Computed values

[r2SCAN meta-GGA] Ca2ZnRuO6 (C2/m): plasma frequency = 1.25 eV, rms Fermi velocity = 1.23 ×10⁵ m/s, resistivity times mean free path = 41.4 ×10⁻¹⁶ Ω m², lowest plasma frequency = 1.15 eV, highest plasma frequency = 1.33 eV, resistivity times mean free path along best axis = 35.7 ×10⁻¹⁶ Ω m²
[r2SCAN meta-GGA] Zr3N2 (R-3m): plasma frequency = 2.82 eV, rms Fermi velocity = 3.40 ×10⁵ m/s, resistivity times mean free path = 23.2 ×10⁻¹⁶ Ω m², lowest plasma frequency = 2.51 eV, highest plasma frequency = 3.35 eV, resistivity times mean free path along best axis = 18.7 ×10⁻¹⁶ Ω m²